Calculated properties

| formula | space group | system | functional | workfunction [eV] | experimental value |
|---|---|---|---|---|---|
| Cu3Au-type HfRh3 | - | (1 1 0) facet, outermost layer 2 Rh, subsurface HfRh | r²SCAN | 4.4 | - |
| ZrMn6Sn6 | P6/mmm | (0001) facet, outermost layer Sn, subsurface 3 Mn | r²SCAN | 4.6 | - |
| MnCuAs | Pnma | (210) surface, ending in As over Mn | r²SCAN | 4.3 | - |
| TbRh2Si2 | I4/mmm | (1 0 1) facet, outermost layer Tb, subsurface Rh | r²SCAN | 2.6 | - |
| ScNiRu | Imma | (0 1 1) facet, outermost layer a half layer of Sc, subsurface Ni2Ru | r²SCAN | 3.2 | - |
| PrRh2Ge2 | I4/mmm | (1 0 1) facet, outermost layer Pr, subsurface Rh | r²SCAN | 2.4 | - |
| SrZn11 | I41/amd | (1 0 1) facet, outermost layer Sr, subsurface 2 Zn | r²SCAN | 3.2 | - |
| BaNiSn3 | I4mm | (0 0 1) facet, outermost layer a half layer of Ba, subsurface Ni | r²SCAN | 1.5 | - |
| Li2LaTa2O7 | I4/mmm | (0 0 1) facet, outermost layer a half layer of Li, subsurface O | r²SCAN | 1.1 | - |
| layered perovskite distrontium ruthenate | I4/mmm | (1 0 1) facet, outermost layer a half layer of Sr, subsurface O | r²SCAN | 1.8 | - |
| δ-tungsten mononitride | P-6m2 | (0001) facet, outermost layer a half layer of N, subsurface W | r²SCAN | 5.9 | WN (phase not stated): work function = 5 eV |
| CeMnGe | P4/nmm | (0 0 1) facet, outermost layer Ce, subsurface Ge | r²SCAN | 2.6 | - |
| Nb3Ru5B2 | P4/mbm | (2 1 0) facet, outermost layer 2 B (out of Ru2B2), subsurface Ru | r²SCAN | 4.6 | - |
| ScRuSn | I4/mmm | (105) surface, ending in Sc over Sn, Ru and Sc | r²SCAN | 3.4 | - |
| Ta7Mo | C2/m | (001) surface, ending in Mo over Ta | r²SCAN | 3.8 | - |
| CaScMg6 | P-6m2 | (0001) facet, outermost layer CaMg3, subsurface ScMg3 | r²SCAN | 3.4 | - |
| La2AuGaAl6 | P4mm | (001) surface, ending in half a plane of La over Ga | r²SCAN | 2.8 | - |
| DyP | Fm-3m | (111) surface, ending in half a plane of Dy over P | r²SCAN | 1.9 | - |
| AgMn3Cr8S16 | R3m | (10-14) facet, outermost layer AgMn, subsurface 4 S and Cr4S4 | r²SCAN | 4.6 | - |
| CeMg2Si2-type BaPd2As2 | - | (1 0 1) facet, outermost layer Pd, subsurface As | r²SCAN | 3.7 | - |
| ordered CaPt2Ge1.5Si0.5 | P-4m2 | (0 0 1) facet, outermost layer Ge, subsurface 2 Pt | r²SCAN | 4.5 | - |
| Y2Zr3Zn2 | R3m | (10-11) facet, outermost layer Zr, subsurface Y | r²SCAN | 2.9 | - |
| Co5Ni | P-62m | (10-11) facet, outermost layer Co, subsurface Co and Ni | r²SCAN | 4.3 | - |
| Ti4NiIr3 | I4/mmm | (0 0 1) facet, outermost layer a half layer of Ir, subsurface 2 Ti, NiIr, 2 Ti, 2 Ir and 2 Ti | r²SCAN | 4.0 | - |
| Y6Ru2In | Immm | (0 1 1) facet, outermost layer In, subsurface Y | r²SCAN | 3.5 | - |
| VAu4 | I4/m | (1 2 1) facet, outermost layer VAu4, subsurface VAu4 | r²SCAN | 4.8 | - |
| LaMgNiSn2 | P4/nmm | (0 0 1) facet, outermost layer a half layer of Sn, subsurface 2 Mg | r²SCAN | 4.8 | - |
| Sb16Se3 | R-3m | (10-14) facet, outermost layer Sb, subsurface Sb, Sb, Sb and Se | r²SCAN+rVV10 | 4.5 | - |
| In5SnSb3Te | P1 | (1 -1 1) facet, outermost layer 2 In (out of 5 In), subsurface SnSb3Te | r²SCAN+rVV10 | 4.3 | - |
| Ba2SrSnO | Imma | (0 1 1) facet, outermost layer Sn, subsurface 2 Ba | r²SCAN+rVV10 | 3.0 | - |
| Cr3AlB4 | Pmmm | (0 1 0) facet, outermost layer Cr2B2, subsurface CrAlB2 | r²SCAN | 4.9 | - |
| SrPdAgGe2 | I-4m2 | (0 0 1) facet, outermost layer a half layer of Sr, subsurface Ge | r²SCAN | 2.1 | - |